DFT results

- Pb4GeS5 (space group I4): HSE06 calculated band gap 1.07 eV
- Zn5Cu (space group P4/mmm), at the lattice parameters of Ag5Cu: PBEsol calculated band gap 0.00 eV